DFT results

Compound  Space group  Case  Functional  Result
m-ZrO2  -  Co_i  hybrid DFT (HSE06)  nearest-neighbour Co–O distance, charge state +3 1.81 Å; nearest-neighbour Co–O distance, charge state +2 1.87 Å; nearest-neighbour Co–O distance, charge state +1 1.99 Å; nearest-neighbour Co–O distance, charge state 0 1.92 Å; nearest-neighbour Co–O distance, charge state -1 1.87 Å
orthorhombic Si2ON2  Cmc21  Co_Si  DFT (r2SCAN)  nearest-neighbour Co–O distance, charge state +1 1.69 Å; off-center displacement of Co (charge state +1) 0.07 Å; nearest-neighbour Co–O distance, charge state 0 1.79 Å; off-center displacement of Co (charge state 0) 0.04 Å; nearest-neighbour Co–O distance, charge state -1 1.80 Å; off-center displacement of Co (charge state -1) 0.09 Å